Simulation summary

r²SCAN+rVV10 predicts that the (111) surface of tin telluride (SnTe$_{5}$) (P2/m) has a work function of 4.8 eV.
r2SCAN meta-GGA predicts that the (01-11) surface of manganese gallium silicide (Mn$_{2}$Ga$_{2}$Si) (P-3m1) has a work function of 4.2 eV.
RPBE predicts that the (210) surface of cobalt germanide (Co$_{2}$Ge) (Pnma) has a work function of 4.5 eV.
r2SCAN meta-GGA gives the (100) surface of C15 Mg$_{2}$La (Fd-3m) a work function of 3.2 eV.
r2SCAN meta-GGA gives the (100) surface of arsenopyrite-type RhSb$_{2}$ a work function of 4.8 eV.
r2SCAN meta-GGA gives the (112) surface of BaAg2Sn2 (I4/mmm) a work function of 3.9 eV.
r2SCAN meta-GGA gives the (201) surface of Ca-Pt-Ga compound CaPt$_{4}$Ga$_{2}$ (P4$_{2}$/mnm) a work function of 4.4 eV.
r2SCAN meta-GGA gives the (103) surface of PrNi2Ge2 (I4/mmm) (no spin) a work function of 4.0 eV.
r2SCAN meta-GGA gives the (010) surface of Sc5Se6 (C2/m) a work function of 3.3 eV.
r2SCAN meta-GGA predicts that the (11-20) surface of Fe4CoGa2 (R-3m) has a work function of 4.7 eV.
r2SCAN meta-GGA gives the (110) surface of Ca-Pt-Ga compound Ca$_{2}$Pt$_{2}$Ga (C2/c) a work function of 2.5 eV.
r2SCAN meta-GGA predicts that the (100) surface of Pd-Ag-Ga compound Pd$_{6}$Ag$_{5}$Ga (Immm) has a work function of 4.7 eV.
r2SCAN meta-GGA gives the (10-10) surface of nickel palladium phosphide (NiPdP) (P-62m) (non-spin-polarized) a work function of 4.9 eV.
r2SCAN meta-GGA predicts that the (100) surface of vanadium nickel silicide (VNi$_{7}$Si$_{16}$) (Fm-3m) has a work function of 4.8 eV.
r2SCAN meta-GGA gives the (041) surface of La2TlN (Cmcm) a work function of 3.2 eV.
r2SCAN meta-GGA gives the (10-13) surface of molybdenum nitride (Mo$_{2}$N) (P6$_{3}$/mmc) a work function of 4.2 eV. In the lab, Mo2N (phase not stated) shows a work function of 5.33 eV.
DFT (PBEsol) gives the (010) surface of TiV2Ga (Cmcm) a work function of 3.9 eV.
r2SCAN meta-GGA gives the (10-12) surface of Ca-Ga compound CaGa$_{2}$ (P6$_{3}$/mmc) a work function of 3.3 eV.
r²SCAN+rVV10 gives the (310) surface of scandium telluride (Sc$_{5}$Te$_{4}$) (I4/m) a work function of 3.2 eV.
r2SCAN meta-GGA predicts that the (001) surface of Mg-Cu compound MgCu$_{3}$ (Pmmn) has a work function of 3.9 eV.
r2SCAN meta-GGA gives the (311) surface of cubic Laves phase Fe$_{2}$Hf a work function of 4.0 eV.
r2SCAN meta-GGA predicts that the (111) surface of Zr4RuPd (I422) has a work function of 3.6 eV.
r2SCAN meta-GGA predicts that the (321) surface of W5Si3 (I4/mcm) has a work function of 4.5 eV.
r2SCAN meta-GGA gives the (100) surface of Sr-Mg-Ga compound SrMg$_{3}$Ga$_{2}$ (C2/m) a work function of 3.4 eV.